Relaxed structures from a DFT study of Ta on Al's site in Al4Sb3As (P-43m)

They can include metastable forms and reference structures, such as a clean host or a free molecule. Learned potentials proposed many of the starting structures, and made any amorphous part.

A periodic cell (Al47As12Sb36Ta, charge +1, atomic moments summing to 0.7 μB), relaxed in r2SCAN+rVV10:
96
Lattice="6.0351 12.0703 6.0351 6.0351 6.0351 -12.0703 -6.0351 12.0703 -6.0351" pbc="T T T"
Ta 1.391 19.485 -16.706
Sb 3.046 18.146 -15.052
Al 1.413 16.657 -13.509
Sb 3.015 15.102 -12.077
As -0.003 18.107 -12.054
Sb 3.012 21.131 -12.053
Al 4.59 10.629 -10.647
Al 1.45 13.514 -10.635
Al -1.458 16.651 -10.622
Al 4.582 16.667 -10.622
Al 1.445 19.555 -10.608
Al 4.591 22.705 -10.613
Sb 3.028 12.065 -9.057
Sb 0.009 15.09 -9.062
Sb 6.025 15.093 -9.056
Sb 3.018 18.109 -9.051
Sb 6.034 21.127 -9.052
Sb 3.014 24.146 -9.052
Sb 6.031 27.158 -9.062
Sb 6.048 9.048 -9.016
Al 4.566 7.463 -7.456
Al 1.448 10.616 -7.492
Al 7.511 10.665 -7.454
Al -1.422 13.501 -7.503
Al 4.586 13.523 -7.486
Al 1.452 16.656 -7.487
Al 7.467 16.664 -7.485
Al 4.585 19.56 -7.483
Al 1.448 22.696 -7.483
Al 7.477 22.7 -7.483
Al 4.583 25.592 -7.483
Sb 3.01 9.056 -6.027
As 0.015 12.073 -6.039
As 6.024 12.074 -6.03
Sb -2.993 15.08 -6.023
Sb 3.02 15.092 -6.039
Sb 9.025 15.075 -6.048
As 0.002 18.107 -6.047
As 6.028 18.109 -6.037
Sb 3.018 21.13 -6.039
Sb 9.041 21.125 -6.034
As 6.032 24.145 -6.04
Al 1.435 7.482 -4.588
Al -1.442 10.625 -4.622
Al 4.584 10.621 -4.582
Al 1.461 13.52 -4.59
Al 7.472 13.517 -4.577
Al 10.575 16.625 -4.578
Al -1.422 16.695 -4.562
Al 4.587 16.661 -4.587
Al 1.456 19.55 -4.599
Al 7.471 19.553 -4.589
Al 4.588 22.696 -4.593
Sb 3.011 6.033 -3.012
Sb -0.009 9.069 -3.02
Sb 6.032 9.057 -3.015
Sb 3.02 12.074 -3.017
Sb 0.018 15.098 -3.025
Sb 6.031 15.095 -3.017
Sb 3.018 18.111 -3.021
Sb 9.043 18.111 -3.02
Sb -0.013 21.109 -3.049
Sb 6.03 21.126 -3.022
Sb 3.017 24.147 -3.027
Al -1.46 7.491 -1.458
Al 4.582 7.487 -1.45
Al 1.448 10.632 -1.453
Al 4.587 19.557 -1.452
Al 1.458 22.658 -1.499
Al 1.426 4.596 -1.447
Al 4.587 13.524 -1.45
Al -1.403 13.564 -1.405
Al 1.457 16.67 -1.445
Al 7.477 16.662 -1.447
Al -1.442 19.563 -1.444
As -0.001 6.051 -0.002
Sb 3.014 9.057 -0.011
As 0.004 12.069 0.005
As 6.034 12.074 -0.007
Sb 3.018 15.092 -0.002
Sb 9.047 15.091 -0.005
As -0.002 18.107 -0.002
As 6.03 18.11 -0.003
Sb 3.007 21.123 -0.004
Al 1.443 7.504 1.443
Al 4.585 10.629 1.431
Al 1.439 13.532 1.439
Al 7.48 13.518 1.438
Al 4.586 16.665 1.442
Al 1.445 19.549 1.447
Sb 3.014 6.061 3.012
Sb 2.987 12.057 2.987
Sb 6.037 15.092 3.006
Sb 3.014 18.104 3.014
Al 4.526 13.542 4.526
As 5.95 12.018 5.945

A periodic cell (Al23As6Sb18Ta, charge +2), relaxed in HSE06:
48
Lattice="-6.0351 -6.0351 6.0351 -6.0351 6.0351 6.0351 -6.0351 0 -12.0703" pbc="T T T"
Al -7.502 1.405 -7.466
Sb -9.05 -3.008 -6.002
As -6.029 0.011 -6.029
Sb -9.041 3.015 -6.04
Ta -10.652 -4.643 -4.632
Al -10.621 1.451 -4.587
Al -4.594 1.464 -4.567
Al -7.442 -1.41 -4.529
Sb -12.016 -3.012 -3.019
Sb -15.073 -0.012 -3.025
Sb -9.05 0.024 -3.019
Sb -3.035 -0.01 -3.025
Sb -12.079 3.016 -3.012
Al -13.491 1.402 -1.464
Al -10.548 -1.41 -1.401
Al -4.594 -1.438 -1.442
Al -7.473 1.464 -1.445
Al -10.663 4.567 -1.424
Sb -9.046 -3.026 0.025
As -12.048 0.009 0.008
As -6.041 0.004 -0.005
Sb -9.038 3.038 -0.011
Al -13.485 -1.465 1.409
Al -10.586 1.461 1.448
Al -7.487 4.604 1.446
Al -7.474 -1.438 1.451
Al -4.606 1.443 1.451
Sb -12.07 -2.994 3.031
Sb -6.034 -3.03 3.005
Sb -15.069 0.03 3.04
Sb -9.042 0 3.017
Sb -3.029 -0.009 3.026
Sb -12.045 3.013 3.011
Sb -6.058 3.014 3
Al -7.533 -4.553 4.543
Al -4.555 4.536 4.537
Al -10.605 -1.438 4.588
Al -4.649 -1.434 4.571
Al -13.455 1.503 4.642
Al -7.493 1.46 4.579
Sb -9.067 -3.028 6.044
As -12.057 -0.007 6.043
As -6.037 0.02 6.035
Sb -9.071 3.012 6.021
As -6.083 5.979 5.981
Al -7.492 -1.439 7.43
Al -10.611 1.445 7.48
Al -7.538 4.54 7.511

A periodic cell (Al23As6Sb18Ta, charge +1, net moment 1 μB), relaxed in HSE06:
48
Lattice="-6.0351 -6.0351 6.0351 -6.0351 6.0351 6.0351 -6.0351 0 -12.0703" pbc="T T T"
Al -7.479 1.433 -7.482
Sb -9.045 -2.956 -6.004
As -6.018 0.021 -6.032
Sb -9.033 3.014 -6.034
Ta -10.679 -4.623 -4.647
Al -10.619 1.459 -4.579
Al -4.58 1.463 -4.573
Al -7.446 -1.402 -4.547
Sb -12.034 -2.958 -3.009
Sb -6.022 -3.009 -3.015
Sb -9.045 0.027 -3.008
Sb -3.027 -0.009 -3.021
Sb -12.078 3.016 -2.996
Al -10.575 -1.405 -1.403
Al -4.587 -1.445 -1.437
Al -13.517 1.431 -1.436
Al -7.474 1.467 -1.438
Al -10.632 4.583 -1.43
Sb -9.044 -3.014 0.019
As -12.06 0.017 0.022
As -6.037 0.001 -0.001
Sb -9.051 3.025 0.005
Al -13.496 -1.453 1.444
Al -4.592 1.447 1.439
Al -7.487 4.592 1.448
Al -7.474 -1.444 1.458
Al -10.603 1.461 1.464
Sb -12.063 -3.009 3.026
Sb -6.03 -3.015 3.025
Sb -15.08 0.011 3.026
Sb -9.047 -0.002 3.022
Sb -3.021 0.011 3.017
Sb -6.046 3.004 2.997
Al -4.564 4.534 4.546
Al -7.519 -4.562 4.561
Al -10.612 -1.444 4.59
Al -4.614 -1.419 4.583
Al -13.492 1.484 4.614
Al -7.492 1.46 4.582
Sb -9.052 -3.01 6.049
As -12.073 -0.004 6.037
As -6.038 0.029 6.037
Sb -9.075 3 6.036
As -6.099 5.946 5.977
Al -7.489 -1.418 7.465
Al -10.635 1.446 7.488
Al -7.535 4.535 7.513
Sb -9.058 0.009 9.058

A periodic cell (Al23As6Sb18Ta, net moment 2 μB), relaxed in HSE06:
48
Lattice="-6.0351 -6.0351 6.0351 -6.0351 6.0351 6.0351 -6.0351 0 -12.0703" pbc="T T T"
Al -10.612 -1.434 -7.482
Al -7.485 1.458 -7.481
Sb -9.016 -2.979 -6.035
As -12.066 0.009 -6.033
As -6.024 0.016 -6.043
Sb -9.048 3.018 -6.027
Ta -10.669 -4.638 -4.642
Al -13.512 -1.435 -4.577
Al -7.46 -1.42 -4.581
Al -10.615 1.454 -4.585
Al -4.58 1.456 -4.596
Sb -12.059 -2.98 -2.986
Sb -6.036 -3.011 -3.014
Sb -15.087 0.009 -3.009
Sb -9.048 0.009 -3.016
Sb -3.03 -0.007 -3.037
Sb -12.061 3.017 -3.02
Al -4.584 -1.453 -1.45
Al -7.481 1.458 -1.451
Al -10.604 -1.421 -1.421
Al -13.504 1.458 -1.448
Al -10.618 4.583 -1.442
Sb -9.041 -3.01 0.006
As -12.064 0.017 0.017
As -6.034 -0.002 -0.01
Sb -9.058 3.01 0.006
Al -4.581 1.445 1.427
Al -7.487 4.579 1.445
Al -13.505 -1.45 1.453
Al -7.476 -1.446 1.454
Al -10.615 1.453 1.469
Sb -12.057 -3.02 3.016
Sb -6.032 -3.008 3.027
Sb -9.046 -0.002 3.026
Sb -3.017 0.013 3.008
Sb -6.036 2.996 2.993
Sb -15.052 0 3.052
Al -7.516 -4.58 4.553
Al -10.615 -1.451 4.59
Al -13.494 1.459 4.613
Al -7.481 1.453 4.589
Al -4.579 4.546 4.553
Sb -9.043 -3.007 6.038
Sb -9.074 2.996 6.037
As -6.117 5.949 5.952
As -12.063 -0.007 6.051
Al -10.63 1.445 7.5
Al -7.519 4.547 7.49

A periodic cell (Al23As6Sb18Ta, charge -1, net moment 3 μB), relaxed in HSE06:
48
Lattice="-6.0351 -6.0351 6.0351 -6.0351 6.0351 6.0351 -6.0351 0 -12.0703" pbc="T T T"
Sb -9.044 0.022 -9.041
Al -7.442 1.512 -7.513
Al -10.561 -1.453 -7.431
As -6.023 0.034 -6.059
As -12.055 0.005 -6.02
Sb -9.025 3.029 -6.016
Sb -9.057 -3.022 -5.924
Ta -10.829 -4.812 -4.805
Al -7.459 -1.414 -4.606
Al -10.605 1.463 -4.577
Al -4.589 1.473 -4.618
Al -13.465 -1.456 -4.53
Sb -3.045 0.011 -3.056
Sb -11.949 -3.023 -3.033
Sb -6.041 -2.999 -3.009
Sb -15.056 0.015 -2.988
Sb -9.036 0.009 -3.012
Sb -12.048 3.025 -2.997
Al -4.572 -1.456 -1.454
Al -7.477 1.468 -1.452
Al -10.579 4.638 -1.472
Al -10.623 -1.415 -1.428
Al -13.52 1.508 -1.392
Sb -9.032 -2.99 0.003
As -12.064 0.029 0.029
As -6.028 -0.006 -0.015
Sb -9.062 3.021 -0.001
Al -4.57 1.428 1.422
Al -13.533 -1.396 1.494
Al -7.466 -1.445 1.465
Al -10.618 1.467 1.474
Al -7.488 4.574 1.454
Sb -12.057 -3.002 3.016
Sb -6.003 -2.993 3.041
Sb -9.041 0.007 3.033
Sb -15.089 0.11 3.014
Sb -6.026 2.976 2.985
Al -7.535 -4.552 4.532
Al -4.554 4.524 4.536
Al -10.609 -1.447 4.604
Al -13.497 1.45 4.614
Al -7.469 1.451 4.607
As -6.271 5.806 5.809
Sb -9.031 -2.996 6.059
As -12.065 -0.009 6.066
Sb -9.087 2.976 6.054
Al -10.629 1.421 7.521
Al -7.539 4.525 7.523

A periodic cell (Al23As6Sb18Ta, charge -2, net moment 2 μB), relaxed in HSE06 with forces of up to 0.11 eV/Å left:
48
Lattice="-6.0351 -6.0351 6.0351 -6.0351 6.0351 6.0351 -6.0351 0 -12.0703" pbc="T T T"
Sb -8.998 0.057 -9.068
Al -10.508 4.409 -7.568
Al -10.551 -1.406 -7.502
Al -7.364 1.489 -7.516
Sb -9.176 -3.039 -5.952
As -5.997 -0.004 -6.017
Sb -8.978 2.956 -6.015
Ta -11.047 -4.957 -5.024
Al -7.513 -1.465 -4.622
Al -10.62 1.432 -4.583
Al -13.539 -1.419 -4.518
Al -4.51 1.388 -4.517
Al -13.612 4.401 -4.467
Sb -11.983 -3.049 -3.145
Sb -6.019 -2.982 -3.022
Sb -9.034 0.007 -2.999
Sb -15.103 0.051 -2.968
Sb -12.041 2.966 -2.936
Sb -2.824 0.215 -2.826
Al -10.656 -1.47 -1.489
Al -4.489 -1.395 -1.522
Al -10.566 4.652 -1.486
Al -7.466 1.49 -1.449
Al -13.564 1.5 -1.346
As -6.018 -0.013 -0.059
Sb -9.083 -3.007 0.003
As -12.084 -0.012 0.005
Sb -9.045 3.056 0.011
Al -7.501 -1.415 1.413
Al -4.556 1.424 1.373
Al -10.64 1.471 1.426
Al -13.56 -1.397 1.495
Al -7.55 4.646 1.542
Sb -15.164 0.175 2.928
Sb -6.022 2.949 2.936
Sb -12.06 -2.998 2.995
Sb -6.015 -2.912 2.977
Sb -9.056 0.04 3.004
Al -10.651 -1.402 4.575
Al -13.534 1.474 4.578
Al -7.47 1.465 4.599
Al -6.908 -4.157 5.149
As -6.322 5.449 5.763
Sb -9.088 -2.921 6.04
As -6.039 -0.007 6.035
As -12.137 -0.004 6.05
Sb -9.137 2.941 6.05
Al -10.701 1.418 7.51

A periodic cell (Al23As6Sb18Ta, charge -4), relaxed in HSE06:
48
Lattice="-6.0351 -6.0351 6.0351 -6.0351 6.0351 6.0351 -6.0351 0 -12.0703" pbc="T T T"
Al -6.954 -0.943 -10.154
Al -7.435 1.46 -7.551
Al -10.599 -1.474 -7.466
As -6.061 -0.076 -6.071
Sb -9.281 -3.211 -5.962
Sb -8.959 2.923 -5.995
Ta -11.282 -5.268 -5.277
Al -7.587 -1.572 -4.67
Al -13.502 -1.473 -4.556
Al -4.586 1.341 -4.581
Al -10.642 1.418 -4.611
Sb -12 -3.224 -3.251
Sb -9.069 -0.044 -3.036
Sb -2.903 0.176 -2.902
Sb -12.018 2.936 -2.923
Al -10.725 -1.566 -1.576
Al -4.449 -1.479 -1.467
Al -7.485 1.443 -1.46
Al -10.525 4.572 -1.467
Al -13.595 1.477 -1.41
Al -16.189 -0.976 -0.97
As -6.025 -0.033 -0.064
Sb -9.121 -3.042 -0.036
As -12.123 -0.074 -0.037
Sb -9.001 3.017 0.064
Al -7.527 -1.428 1.392
Al -10.661 1.414 1.401
Al -13.572 -1.454 1.526
Al -4.653 1.466 1.456
Al -7.454 4.586 1.603
Sb -15.298 0.076 2.821
Sb -6.019 -2.939 2.921
Sb -12.044 -3.034 3.008
Sb -9.05 0.045 3.019
Sb -12.069 3.016 3.003
Sb -3.08 0.032 3.053
Sb -5.832 3.123 3.138
Al -13.643 1.405 4.465
Al -10.66 -1.403 4.589
Al -7.474 1.585 4.594
Al -7.051 -4.197 5.016
As -6.652 5.359 5.412
As -12.184 0.005 6.003
As -6.076 -0.016 5.998
Sb -9.139 -2.941 6.064
Sb -8.954 3.113 6.214
Al -10.644 1.469 7.38
Sb -9.017 0.062 8.966

A periodic cell (Al23As6Sb18Ta, charge -3, net moment 1 μB), relaxed in HSE06:
48
Lattice="-6.0351 -6.0351 6.0351 -6.0351 6.0351 6.0351 -6.0351 0 -12.0703" pbc="T T T"
Al -7.537 -1.548 -10.424
Sb -9.065 0.06 -9.033
Al -7.372 1.469 -7.554
Al -10.564 -1.44 -7.471
Sb -9.261 -3.189 -5.974
As -6.049 -0.06 -6.048
Sb -8.941 2.934 -6.023
Ta -11.227 -5.201 -5.193
Al -7.583 -1.562 -4.658
Al -4.561 1.35 -4.564
Al -10.608 1.427 -4.617
Al -13.501 -1.467 -4.547
Sb -11.943 -3.158 -3.224
Sb -15.037 0.061 -3.063
Sb -6.024 -2.999 -3.024
Sb -9.045 -0.023 -3.025
Sb -2.863 0.2 -2.893
Sb -11.992 2.968 -2.943
Al -10.682 -1.52 -1.534
Al -4.478 -1.397 -1.501
Al -7.471 1.472 -1.461
Al -10.528 4.637 -1.478
Al -13.557 1.501 -1.405
Al -16.201 -0.945 -0.913
Sb -9.102 -3.032 -0.019
As -12.104 -0.048 -0.02
As -6.022 0.001 -0.043
Sb -9.017 3.041 0.035
Al -7.518 -1.417 1.396
Al -10.647 1.441 1.407
Al -13.549 -1.453 1.517
Al -4.644 1.494 1.468
Al -7.47 4.577 1.602
Sb -15.233 0.117 2.831
Sb -6.005 -2.912 2.938
Sb -12.02 -3.019 3.009
Sb -9.037 0.059 3.014
Sb -5.814 3.163 3.154
Al -13.604 1.431 4.5
Al -10.632 -1.395 4.589
Al -7.407 1.552 4.554
Al -6.975 -4.149 5.071
As -6.673 5.414 5.571
As -12.176 -0.013 6.019
As -6.051 -0.009 6.014
Sb -9.111 -2.942 6.062
Sb -9.093 2.967 6.086
Al -10.694 1.406 7.462

A periodic cell (Al23As6Sb18Ta, charge +2), relaxed in DD-RSH-CAM with forces of up to 0.13 eV/Å left:
48
Lattice="-6.0351 -6.0351 6.0351 -6.0351 6.0351 6.0351 -6.0351 0 -12.0703" pbc="T T T"
Al -7.505 1.407 -7.462
Sb -9.044 -3.001 -6.013
As -6.028 0.012 -6.031
Sb -9.042 3.019 -6.04
Ta -10.649 -4.645 -4.627
Al -10.621 1.448 -4.587
Al -4.595 1.466 -4.57
Al -7.441 -1.407 -4.532
Sb -12.021 -3.005 -3.007
Sb -15.072 -0.011 -3.02
Sb -9.048 0.026 -3.019
Sb -3.039 -0.008 -3.03
Sb -12.078 3.021 -3.016
Al -13.486 1.405 -1.469
Al -10.548 -1.403 -1.398
Al -4.592 -1.437 -1.445
Al -7.472 1.462 -1.443
Al -10.66 4.566 -1.423
Sb -9.045 -3.024 0.023
As -12.049 0.011 0.011
As -6.041 0 -0.005
Sb -9.037 3.035 -0.01
Al -13.483 -1.465 1.415
Al -4.604 1.44 1.449
Al -10.587 1.46 1.449
Al -7.488 4.604 1.447
Al -1.508 -1.496 1.469
Al -7.474 -1.437 1.454
Sb -12.068 -2.997 3.035
Sb -6.035 -3.03 3.007
Sb -15.062 0.023 3.048
Sb -9.043 0 3.017
Sb -3.026 -0.004 3.024
Sb -12.045 3.014 3.011
Sb -6.06 3.009 2.997
Al -7.536 -4.561 4.541
Al -4.561 4.535 4.533
Al -10.604 -1.437 4.589
Al -4.646 -1.429 4.566
Al -13.453 1.5 4.643
Al -7.496 1.458 4.578
Sb -9.064 -3.027 6.044
As -12.056 -0.008 6.046
As -6.039 0.019 6.033
Sb -9.077 3.008 6.02
As -6.091 5.969 5.972
Al -7.493 -1.435 7.436
Al -10.611 1.442 7.485

A periodic cell (Al23As6Sb18Ta, charge +1, net moment 1 μB), relaxed in DD-RSH-CAM:
48
Lattice="-6.0351 -6.0351 6.0351 -6.0351 6.0351 6.0351 -6.0351 0 -12.0703" pbc="T T T"
Al -7.485 1.436 -7.477
Sb -9.04 -2.947 -6.011
As -6.019 0.022 -6.035
Sb -9.036 3.022 -6.033
Ta -10.685 -4.626 -4.648
Al -10.619 1.457 -4.579
Al -4.583 1.464 -4.574
Al -7.44 -1.401 -4.544
Sb -12.039 -2.947 -2.998
Sb -15.09 0.008 -3.006
Sb -9.046 0.025 -3.009
Sb -3.031 -0.005 -3.024
Sb -12.075 3.023 -2.999
Al -10.572 -1.4 -1.396
Al -4.585 -1.443 -1.44
Al -13.512 1.435 -1.441
Al -7.474 1.461 -1.438
Al -10.629 4.579 -1.423
Sb -9.041 -3.014 0.02
As -12.062 0.02 0.023
As -6.035 -0.001 -0.001
Sb -9.043 3.024 0.006
Al -13.49 -1.454 1.447
Al -4.591 1.444 1.442
Al -7.487 4.596 1.45
Al -7.475 -1.44 1.46
Al -10.601 1.462 1.462
Sb -12.062 -3.012 3.033
Sb -6.032 -3.015 3.023
Sb -15.075 0.001 3.034
Sb -9.048 0.002 3.021
Sb -3.018 0.01 3.018
Sb -12.053 3.022 3.023
Sb -6.05 3.001 2.993
Al -4.568 4.53 4.539
Al -7.522 -4.565 4.554
Al -10.609 -1.442 4.588
Al -4.615 -1.415 4.578
Al -13.488 1.481 4.617
Al -7.494 1.459 4.581
Sb -9.054 -3.013 6.045
As -12.07 -0.006 6.039
As -6.04 0.029 6.036
Sb -9.081 2.997 6.033
As -6.109 5.936 5.965
Al -7.494 -1.415 7.464
Al -10.631 1.442 7.493
Al -7.541 4.531 7.509

A periodic cell (Al23As6Sb18Ta, net moment 2 μB), relaxed in DD-RSH-CAM:
48
Lattice="-6.0351 -6.0351 6.0351 -6.0351 6.0351 6.0351 -6.0351 0 -12.0703" pbc="T T T"
Al -7.491 1.453 -7.474
Sb -9.008 -2.972 -6.051
As -12.066 0.013 -6.033
As -6.028 0.011 -6.041
Sb -9.049 3.023 -6.029
Ta -10.661 -4.635 -4.634
Al -13.518 -1.427 -4.582
Al -7.458 -1.421 -4.572
Al -10.614 1.454 -4.583
Al -4.586 1.457 -4.594
Sb -12.075 -2.974 -2.98
Sb -6.027 -3.012 -3.012
Sb -15.087 0.007 -3.005
Sb -9.045 0.011 -3.014
Sb -3.034 -0.004 -3.04
Sb -12.063 3.023 -3.023
Al -13.496 1.454 -1.455
Al -7.48 1.459 -1.45
Al -10.597 -1.421 -1.421
Al -4.582 -1.448 -1.45
Al -10.621 4.578 -1.436
Sb -9.04 -3.009 0.012
As -12.061 0.013 0.014
As -6.034 -0.001 -0.009
Sb -9.05 3.013 0.007
Al -4.579 1.44 1.431
Al -7.486 4.584 1.449
Al -13.499 -1.454 1.452
Al -7.475 -1.442 1.459
Al -10.613 1.455 1.463
Sb -12.055 -3.017 3.024
Sb -6.032 -3.013 3.026
Sb -9.047 0.004 3.023
Sb -3.011 0.009 3.008
Sb -6.04 2.992 2.989
Sb -15.048 -0.014 3.059
Al -7.52 -4.584 4.548
Al -4.582 4.542 4.547
Al -10.609 -1.447 4.59
Al -4.582 -1.427 4.581
Al -13.494 1.464 4.613
Al -7.483 1.453 4.589
Sb -9.044 -3.013 6.038
As -12.066 -0.008 6.046
Sb -9.081 2.992 6.034
As -6.117 5.948 5.951
Al -10.631 1.439 7.501
Al -7.525 4.544 7.485

A periodic cell (Al23As6Sb18Ta, charge -1, net moment 3 μB), relaxed in DD-RSH-CAM:
48
Lattice="-6.0351 -6.0351 6.0351 -6.0351 6.0351 6.0351 -6.0351 0 -12.0703" pbc="T T T"
Sb -9.043 0.022 -9.04
Al -7.441 1.513 -7.513
Al -10.561 -1.452 -7.43
As -6.024 0.035 -6.061
As -12.055 0.005 -6.02
Sb -9.025 3.029 -6.015
Sb -9.056 -3.02 -5.921
Ta -10.827 -4.814 -4.806
Al -7.457 -1.412 -4.607
Al -10.606 1.462 -4.578
Al -4.59 1.473 -4.62
Al -13.464 -1.456 -4.529
Sb -3.047 0.011 -3.058
Sb -11.946 -3.022 -3.033
Sb -6.042 -2.998 -3.009
Sb -15.055 0.015 -2.987
Sb -9.036 0.009 -3.012
Sb -12.048 3.026 -2.997
Al -4.572 -1.456 -1.453
Al -7.476 1.467 -1.451
Al -10.579 4.639 -1.471
Al -10.624 -1.413 -1.426
Al -13.52 1.508 -1.391
Sb -9.032 -2.989 0.003
As -12.065 0.029 0.03
As -6.028 -0.007 -0.016
Sb -9.062 3.021 -0.001
Al -4.571 1.426 1.42
Al -13.532 -1.395 1.495
Al -7.465 -1.444 1.465
Al -10.619 1.466 1.474
Al -7.488 4.574 1.454
Sb -12.057 -3.002 3.016
Sb -6.003 -2.993 3.042
Sb -9.04 0.007 3.033
Sb -15.088 0.113 3.016
Sb -6.026 2.974 2.983
Al -7.536 -4.553 4.531
Al -4.556 4.523 4.536
Al -10.609 -1.446 4.605
Al -13.495 1.45 4.616
Al -7.468 1.451 4.608
As -6.275 5.803 5.806
Sb -9.03 -2.996 6.059
As -12.064 -0.01 6.067
Sb -9.089 2.974 6.054
Al -10.63 1.419 7.522
Al -7.54 4.524 7.522

A periodic cell (Al23As6Sb18Ta, charge -2, net moment 2 μB), relaxed in DD-RSH-CAM:
48
Lattice="-6.0351 -6.0351 6.0351 -6.0351 6.0351 6.0351 -6.0351 0 -12.0703" pbc="T T T"
Sb -8.996 0.061 -9.068
Al -10.51 4.408 -7.569
Al -10.551 -1.406 -7.503
Al -7.36 1.491 -7.515
As -5.997 -0.004 -6.016
Sb -8.977 2.956 -6.015
Sb -9.182 -3.041 -5.947
Ta -11.042 -4.969 -5.02
Al -7.514 -1.465 -4.623
Al -10.621 1.431 -4.584
Al -13.54 -1.419 -4.518
Al -4.508 1.384 -4.516
Al -13.614 4.4 -4.469
Sb -11.978 -3.052 -3.151
Sb -6.018 -2.98 -3.021
Sb -9.033 0.006 -2.999
Sb -15.102 0.053 -2.965
Sb -12.04 2.967 -2.936
Sb -2.816 0.223 -2.819
Al -10.658 -1.469 -1.489
Al -4.486 -1.392 -1.524
Al -10.565 4.655 -1.486
Al -7.465 1.49 -1.449
Al -13.563 1.502 -1.343
As -6.017 -0.015 -0.061
Sb -9.085 -3.008 0.004
As -12.084 -0.013 0.005
Sb -9.045 3.057 0.011
Al -7.502 -1.413 1.41
Al -4.557 1.422 1.37
Al -10.641 1.47 1.425
Al -13.561 -1.395 1.496
Al -7.552 4.649 1.545
Sb -15.161 0.182 2.93
Sb -6.023 2.948 2.933
Sb -12.059 -2.999 2.993
Sb -6.017 -2.913 2.976
Sb -9.055 0.041 3.004
Al -10.653 -1.4 4.574
Al -13.531 1.475 4.582
Al -7.469 1.465 4.601
Al -6.909 -4.16 5.148
As -6.332 5.446 5.754
Sb -9.089 -2.921 6.037
As -6.04 -0.01 6.035
Sb -9.14 2.94 6.05
As -12.138 -0.006 6.053
Al -10.703 1.415 7.511

A periodic cell (Al23As6Sb18Ta, charge -4), relaxed in DD-RSH-CAM:
48
Lattice="-6.0351 -6.0351 6.0351 -6.0351 6.0351 6.0351 -6.0351 0 -12.0703" pbc="T T T"
Al -6.961 -0.949 -10.159
Al -10.598 -1.473 -7.464
Al -7.432 1.458 -7.55
As -6.06 -0.078 -6.069
Sb -9.285 -3.216 -5.958
Sb -8.958 2.921 -5.995
Ta -11.284 -5.273 -5.281
Al -7.588 -1.573 -4.67
Al -13.5 -1.474 -4.554
Al -4.586 1.341 -4.581
Al -10.644 1.416 -4.613
Sb -11.996 -3.231 -3.256
Sb -9.069 -0.044 -3.035
Sb -2.899 0.18 -2.898
Sb -12.017 2.935 -2.922
Al -10.727 -1.566 -1.578
Al -4.447 -1.477 -1.464
Al -7.484 1.444 -1.46
Al -10.522 4.572 -1.465
Al -13.595 1.477 -1.408
Al -16.192 -0.983 -0.976
As -6.025 -0.032 -0.063
Sb -9.122 -3.04 -0.035
As -12.124 -0.075 -0.038
Sb -8.997 3.019 0.068
Al -7.528 -1.426 1.393
Al -10.662 1.414 1.399
Al -13.571 -1.453 1.527
Al -4.654 1.466 1.456
Al -7.449 4.589 1.604
Sb -15.303 0.079 2.816
Sb -6.019 -2.939 2.921
Sb -12.042 -3.033 3.008
Sb -9.048 0.049 3.02
Sb -12.067 3.018 3.005
Sb -3.081 0.033 3.054
Sb -5.826 3.128 3.143
Al -13.645 1.407 4.463
Al -10.66 -1.4 4.59
Al -7.471 1.587 4.596
Al -7.057 -4.203 5.01
As -6.657 5.353 5.406
As -12.186 0.008 6.001
As -6.078 -0.018 5.997
Sb -9.139 -2.94 6.064
Sb -8.948 3.118 6.221
Al -10.645 1.47 7.378
Sb -9.018 0.063 8.964

A periodic cell (Al23As6Sb18Ta, charge -3, net moment 1 μB), relaxed in DD-RSH-CAM:
48
Lattice="-6.0351 -6.0351 6.0351 -6.0351 6.0351 6.0351 -6.0351 0 -12.0703" pbc="T T T"
Al -7.532 -1.547 -10.425
Sb -9.061 0.061 -9.034
Al -7.367 1.469 -7.553
Al -10.562 -1.438 -7.47
Sb -9.269 -3.196 -5.971
As -6.051 -0.064 -6.046
Sb -8.94 2.932 -6.023
Ta -11.235 -5.207 -5.19
Al -7.587 -1.565 -4.659
Al -4.562 1.348 -4.564
Al -10.609 1.425 -4.618
Al -13.501 -1.467 -4.547
Sb -11.938 -3.159 -3.227
Sb -15.038 0.062 -3.062
Sb -6.022 -2.996 -3.023
Sb -9.044 -0.022 -3.024
Sb -2.858 0.206 -2.89
Sb -11.988 2.968 -2.941
Al -10.683 -1.518 -1.534
Al -4.476 -1.394 -1.499
Al -7.469 1.473 -1.46
Al -10.525 4.639 -1.476
Al -13.556 1.503 -1.403
Al -16.206 -0.952 -0.916
Sb -9.104 -3.032 -0.018
As -12.106 -0.048 -0.02
As -6.023 0.001 -0.043
Sb -9.014 3.042 0.039
Al -7.519 -1.416 1.395
Al -10.649 1.441 1.406
Al -13.549 -1.453 1.519
Al -4.645 1.492 1.468
Al -7.467 4.579 1.604
Sb -15.236 0.122 2.827
Sb -6.004 -2.911 2.937
Sb -12.018 -3.018 3.009
Sb -9.035 0.062 3.014
Sb -5.807 3.168 3.158
Al -13.604 1.432 4.499
Al -10.632 -1.392 4.589
Al -7.404 1.554 4.555
Al -6.981 -4.154 5.064
As -6.679 5.409 5.558
As -12.178 -0.013 6.017
As -6.053 -0.01 6.013
Sb -9.112 -2.942 6.062
Sb -9.092 2.967 6.088
Al -10.697 1.404 7.46
